Simulation summary

At the r²SCAN on HSE06 geometries level, C on Al's site next to Mg on Al's site in alpha-Al2O3 [R-3c] (charge +1, spin 1/2, about C1 symmetry, nucleus: O with 3 Al at 1.77 to 1.87 Å, 2.61 Å from the atom with the most spin) (remark: in a test radical the isotropic part was over 25% off the all-electron value) shows a ¹⁷O A_iso of -10.2 MHz and an anisotropic part b of the ¹⁷O hyperfine interaction (A∥ = a_iso + 2b) of -7.81 MHz.
According to optB88-vdW//rev-vdW-DF2, SiH3Cl adsorbed on Nb-precovered (16.9 nm⁻²) Si-terminated NbSi2(10-12) (1.53 nm² surface supercell) (remark: the same calculation in rev-vdW-DF2 missed its lab check on clean surfaces; an adsorbed state may be short-lived; it may split as it lands; the layer has a lower arrangement that the search missed; the layer is metastable) has an adsorption energy E_ads (negative = bound) of -2.34 eV.
At the harmonic transition-state theory on optB88-vdW//rev-vdW-DF2 level, the reaction Sc(CH3)Cp2* → ScCp2* + CH3* on Al/Sc-terminated Al3Sc(111) (remark: the same calculation in rev-vdW-DF2 missed its lab check on barriers; an adsorbate's ring lies on the surface, and has nearly left its metal) shows a base-10 logarithm of the forward reaction rate constant in s⁻¹ at 200 °C of 10.9, a base-10 logarithm of the forward reaction rate constant in s⁻¹ at 300 °C of 11.3 and a base-10 logarithm of the forward reaction rate constant in s⁻¹ at 400 °C of 11.7.
According to HSE06-D3(BJ)//r²SCAN+rVV10, the etch step (*Ge)GeBr3 + HBr(g) → *GeH + GeBr4(g) (HBr breaking the last Ge-Ge back bond; once the site has reacted with 2 HBr) on Ge(100)-(2×1), with one Br on each dimer atom (1.28 nm² cell) (remark: includes the strain of a crowded layer; its k-points omit Γ, so the gap may be too wide; the saddle covers only a later part of the step) has a calculated Eg of the thin slab at the TS, surface states included of 1.17 eV.
At the DD-PBE0 on HSE06 geometries level, a nearest-neighbor C_{Si}–Ti_{Si} pair in beta-Si3N4 [P6_3/m] (defect charge -3, electron spin 1/2, point symmetry ~C1) shows a combined contribution of all carbon atoms to the net spin magnetisation of 0.00 electrons, a combined contribution of all nitrogen atoms to the net spin magnetisation of 0.06 electrons, a combined contribution of all silicon atoms to the net spin magnetisation of 0.03 electrons and a combined contribution of all titanium atoms to the net spin magnetisation of 0.91 electrons.
At the rev-vdW-DF2 level, the reaction Ru(acac)2(CO)2* → Ru(CH3C(O)CHC(CH2)O)(acac)(CO)2* + H* on Ru(10-15) precovered with 5.9 Si per nm² (1.69 nm² cell, acac: acetylacetonate) (remark: this method missed its lab check on clean surfaces' barriers; the clean surface was searched harder than the layer) shows a coverage-induced shift of the transition-state energy from its clean-surface value, both relative to the gas phase of 1.64 eV.
At the ωB97X-D3(BJ) level, the prereaction complex for the ligand exchange GeCl(CH3)3(g) + Al(CH3)3(g) → Ge(CH3)4(g) + Al(CH3)2Cl(g) (singlet state) shows a distance between the Al and Cl atoms that become bonded in the reaction of 2.53 Å and a Mayer bond order (MBO) of the Al–Cl bond created during the reaction of 0.34.
According to r²SCAN+rVV10, initially bare GaAs(110), after adsorbing 8.9 O per nm² (1.35 nm² cell) (remark: a rebuilt layer, which a real surface needn't reach) has a Q_Bader (mean, before modification) of surface As that ends up bonded to 3 added O of -0.63 e and an avg. Bader partial charge, surface As carrying 3 added O, after modification of 1.78 e.
At the ωB97M-V//ωB97X-D3(BJ) level, gaseous GaCl2(hfac) (name: dichloro(hexafluoroacetylacetonato)gallium) (remark: not checked against measurements) shows a first vertical ionization energy of 10.75 eV, an adiabatic ionisation potential (AIP) of 10.11 eV, an EA (vertical) of 2.13 eV, an AEA of 2.75 eV and a vertical photodetachment energy of the anion of 3.28 eV.
At the ωB97M-V without VV10//ωB97X-D3(BJ) level, gaseous ScCl3(NMe3) (name: trichloro(trimethylamine)scandium) (remark: not checked against measurements) shows a static isotropic electronic polarizability α_iso of 17.9 Å³.
At the rev-vdW-DF2//r²SCAN+rVV10 level, the reaction PbH* + F* + SiH4(g) → PbH2* + SiH3F(g) at a top Pb atom (originally bonded to 7 F) on (111) crystal plane of beta-phase PbF2, as a surface (surface unit cell of 1.35 nm²) (remark: not checked against measurements; a state may be metastable; may include a rearrangement of the surface) shows a reaction energy of the ligand's uptake of 0.32 eV.
According to hybrid DFT (HSE06), a Ge dangling bond (backed by three Ge) with N in place of the Ge near the interface of GeO2 on Ge(001) (1.5 Å into the Ge from interface 2) (remark: one site in one model; this method missed its lab check) has a Fermi contact coupling of 73Ge at the atom carrying the most spin, charge state -1 of -207.0 MHz.